LDA gives tetragonal Sr2Zn7Al [P-4m2] a DOS within ~0.2 eV of E_F of 0.479 states/eV per atom.